DFT results

Crystal & Space group & Case & Functional & Remark & Result \\
\hline
a-SiO$_{2}$ with an OH site density of 4.1 sites/nm² & - & reaction O-H* + SiMe2(tBu)(NMe2) → O-SiMe2(tBu)* + HNMe2 (SiMe2(tBu)(NMe2) = (tert-butyl)(dimethylamino)dimethylsilane), 1.45 nm² supercell, gas pressure 10 Pa & transition-state theory on optB88-vdW//r²SCAN+rVV10 & r2SCAN+rVV10 missed its lab check on sticking probabilities; a lower path may exist; one patch of a glass that a learned potential made; the slab has a lower form & log10(net TOF / s⁻¹) at 150 °C, without competing reactions 1.7; log10(net TOF / s⁻¹) at 250 °C, without competing reactions 0.8; log10(net TOF / s⁻¹) at 350 °C, without competing reactions 0.1; log10(net TOF / s⁻¹) at 450 °C, without competing reactions -0.4 \\
hafnium carbide & Fm-3m, No. 225 & Cu substituting for Hf & optB86b-vdW on r²SCAN geometries & not checked against measurements & E$_{sol}$(Cu), μ_Cu = E$_{bulk}$(Cu), μ_Hf = E$_{bulk}$(Hf) 7.08 eV \\